DFT results

According to PBEsol, Zn substituting for Cu in DyCu4Al8 (C2/m) (1 in 8) has a substitution energy of 0.72 eV.
At the vdW-DF3-opt2 level, Pb substituting for In in Cu17In2 (R-3m) (1 in 4) (remark: doubtful: it includes the strain energy of another functional's geometry) shows a substitution energy of 0.42 eV.
At the MS1 level, Sr incorporated on the K sublattice (next to 4 K, 3 Mg and 4 Sn) in CdK4MgSn2 (P-6m2) (1/16 substitution) (remark: doubtful: it includes the strain energy of another functional's geometry) shows a substitution energy of -0.37 eV.
At the N12 level, N substituting for O (4-fold site) in NaBiZr2O6 (R3) (1 in 18) shows a substitution energy of 5.26 eV.
At the r2SCAN+D3(BJ) level, N substituting for O (site 1 of 3) in CdGa2O4 (Ama2) (1 in 24) shows a substitution energy of 4.84 eV.
At the PBEsol level, Al incorporated on the Cd sublattice in CdTe4Zn3 (R3m) (1/4 substitution) (remark: doubtful) shows a substitution energy of 0.86 eV.
At the r²SCAN level, S incorporated on the P sublattice (site 1 of 2) in PSr (P-62m) (1/18 substitution) shows a substitution energy of -0.61 eV.
At the LDA level, Fe substituting for Cu in Zr3NiCu2Al3 (P31m) (1 in 6) (remark: doubtful: it includes the strain energy of another functional's geometry) shows a substitution energy of -0.25 eV.
According to r²SCAN, Br substituting for O in cubic Sc2O3 (Ia-3) (1 in 24) has a substitution energy of 6.64 eV.
According to SevenNet-0+D3(BJ) (machine-learned potential), P incorporated on the O sublattice (2-fold site) in In2O7Ti2 (C2/m) (1/21 substitution) has a substitution energy of 5.69 eV.
According to MS0, Ir substituting for Ge in Zr3GeO8 (I-42m) (1 in 4) (remark: doubtful: it includes the strain energy of another functional's geometry) has a substitution energy of 5.93 eV.
According to r²SCAN, Pb incorporated on the Ga sublattice in AgF6Fr2Ga (Fm-3m) (1/4 substitution) (remark: doubtful) has a substitution energy of 2.93 eV.